Simulation summary

Calculations on an O atom (bonded to 1 In, 1 Ga and 1 Zn at 1.82 to 2.13 Å) in low-density a-InGaZnO4 model with ρ = 4.75 g·cm⁻³ (defect-free, quenched sample 4) with HSE06 on r2SCAN geometries (remark: such values missed their lab check; a learned potential made the glass) yield a ¹⁷O quadrupole coupling constant (C_Q) of 5.60 MHz.